{"compound": "self-supporting (100)-cut sheet of tetragonal anatase (I41/amd) TiO2 made up of 8 layers of cations", "system": "2×1 cell, with 2 × (O replaced by 2 F) on each face per 72 Å² cell", "method": "LDA on r2SCAN+rVV10 geometries", "remark": "not checked against measurements; these methods wrongly put other TiO2 phases below rutile", "energy relative to the bulk rutile (P42/mnm) phase and free HF and H2O at 0 K [meV per cation]": 5.7, "bulk transformation energy from rutile (P42/mnm) to the polymorph from which the slab was cut [meV per cation]": -35.8}
{"compound": "interstitial Cu atom in hydrogenated amorphous silicon containing 10 at.% hydrogen", "system": "in charge state 0, mean value across supercells", "method": "r²SCAN", "remark": "a learned potential made the glass; charge or spin leaves the guest in some cells", "total magnetisation at the starting point of the migration path [Bohr magnetons]": 1, "d_NN(Cu) in the initial state of migration [angstrom]": 2.31, "E_strain(IS) of the amorphous host, migration [eV]": 0.54}